First-principles data

## C2H3P (No. 36)
HSE06+D3 results
remark: without LO-TO splitting
highest zone-center phonon frequency: 3086 cm-1

## Na1 P2 Tl1 Zn2 (No. 164)
PBEsol results
remark: without LO-TO splitting
highest zone-center phonon frequency: 350 cm-1

## F4 Li2 Mg1 (No. 65)
PET-MAD-S 1.6+D3(BJ) (machine-learned potential) results
remark: without LO-TO splitting
highest zone-center phonon frequency: 585 cm-1

## Ir4Rh2NiAl7 (C2/m)
PBEsol results
remark: without LO-TO splitting
highest zone-center phonon frequency: 384 cm-1

## Mg3 Pt2 (No. 164)
PBEsol results
remark: without LO-TO splitting
highest zone-center phonon frequency: 311 cm-1

## AgInCdSiSe4 (I-4)
PET-OMat-S (machine-learned potential) results
remark: without LO-TO splitting
highest zone-center phonon frequency: 208 cm-1

## Co3 Ni2 Pd1 (No. 10)
EAM (force field) results
remark: without LO-TO splitting
highest zone-center phonon frequency: 298 cm-1

## ScSbSe3, sheet
r²SCAN results
remark: without LO-TO splitting
highest zone-center phonon frequency: 278 cm-1